First-principles data

Task: estimate the r2SCAN+rVV10 result for the etch step (*O)2SiF(OH) + H2O(g) → (*O)SiF(OH)2 + *OH (H2O breaking the Si-O back bond) on hydroxylated α-quartz SiO2(0001) surface with a geminal silanol density of 9.7 OH/nm² (A = 1.44 nm² per surface cell) (remark: not checked against measurements).
Answer: adsorption energy before reaction (negative if bound) -0.57 eV, reaction energy (from the separated reactants to the product) -0.12 eV and reaction energy (from the separated reactants to the product, at the best site found) -0.21 eV

Task: estimate the HSE06-D3(BJ)//r2SCAN+rVV10 result for the etch step (*Si)3Si• + Cl2(g) → (*Si)3SiCl + Cl(g) (the dangling bond taking Cl from Cl2) on (111)-oriented silicon in which every top surface atom carries one H atom (1.15 nm² slab model) (remark: not checked against measurements; without the halogen atom's spin-orbit coupling).
Answer: adsorption energy before reaction (negative if bound) -0.28 eV